Calculated properties

According to DFT-PBE, ordered Sc0.5In0.5N (space group Pmmn) has an E_form of -0.96 eV atom⁻¹.
According to rev-vdW-DF2, a two-dimensional crystal of ordered Hf0.5Ti0.5SSe (space group Pm) (1L) has an electron affinity χ of 5.69 eV.
At the DFT-PBEsol level, the (110) surface of ordered PbS0.2Se0.8 (space group I4/mmm) (thickness t = 12.1 Å) shows an electron affinity χ of 3.60 eV.
According to DFT-PBE, a neutral silicon vacancy (site 5 of 5) in SnSi5C6 (space group P3m1) (36-atom simulation cell) (remark: doubtful: the moment doesn't fit the electron count, so bands are partly filled on this k-mesh) has a net spin magnetic moment per cell of 1.125 μB and a maximum local spin moment of 0.167 μB.